RuFePr₂Si₂ (No. 115) by r2SCAN meta-GGA => shear modulus 43 GPa, Young's modulus 108 GPa
sodium thiocyanate(100) slab (No. 62) by r2SCAN+rVV10 => surface energy 0.25 J/m²
Ta6S (C2/c), (10-1) surface by r2SCAN meta-GGA => surface energy 2.22 J/m²
Bi₄O₇(1̄12) slab (No. 2) by r2SCAN meta-GGA (remark: perhaps lowered by a distortion) => surface energy 0.65 J/m²
Ti3Co4Ga (P4/mmm) by r2SCAN meta-GGA => largest atomic moment 1.21 μB, magnetisation 0.34 T, size of the spin polarisation at Fermi level 89 %, lead of parallel spins over the best other order 55 meV per magnetic atom
YTaN2 (R-3m) by r2SCAN meta-GGA => energy of formation -1.55 eV per atom
PdSn7W8O32 (C2) by r2SCANh => density 7.41 g/cm³, energy above competing phases 91 meV/atom
tuite (tricalcium phosphate), atoms: as cut by G0W0@r2SCAN => computed band gap by G0W0 9.00 eV